orthorhombic Ca2Ir3RhP4 (C222), S-for-P substitution (site 1 of 3), on 1 of 12 sublattice sites / PBEsol / electronic density of states near the Fermi level (within about 0.4 eV) 0.443 states/eV per atom